Simulation summary

## Nb₄C₂SeSTe₂ (Cm), +1% (100) biaxial strain
r²SCAN+D3(BJ) results
lowest optical phonon at the zone centre (negative if imaginary): 94.66 cm⁻¹

## CoAgNi₄Ga₂ (I4/mmm)
SevenNet-0 (machine-learned potential) results
energy of formation: -0.12 eV per atom

## In₄Al₂AsPSb₄ (C2), 1 GPa
DFT-HSE06 results
longest distance from In to its first shell of neighbours: 2.781 Å
change in volume: -1.772 %

## TiSTe (P3̄m1), -4.5% (0001) biaxial strain
r²SCAN+rVV10 results
remark: without LO-TO splitting
top optical phonon: 407 cm⁻¹

## K₄SeTe (P4/mmm)
DFT-PBEsol results
elastic constant C33: 27.51 GPa
elastic constant C44: 7.15 GPa
Poisson's ratio (Hill average): 0.289
longitudinal speed of sound in a polycrystal: 3.231 km/s
transverse speed of sound in a polycrystal: 1.761 km/s
elastic Debye temperature: 170.4 K

## HgBiP (P3m1), at the lattice parameters of HgSbP
DFT-PBEsol results
density of states within about 0.2 eV of the Fermi level: 0.330 states/eV per atom
mean Fermi velocity: 9.242 10⁵ m/s

## Cs₂RbTlCl₄ (I4/mmm), uniaxial [001] strain of -1%
r²SCAN0 results
theoretical band gap: 5.94 eV

## Mg3Cd2ZnS6 (P-4m2)
DFT-PBEsol results
bulk modulus: 62 GPa